Task: estimate the GW (G0W0 from PBE) result for hexagonal GaN.
Answer: calculated smallest direct gap 2.911 eV
Experiment gives it a band gap of 3.44 eV (wurtzite, 300 K).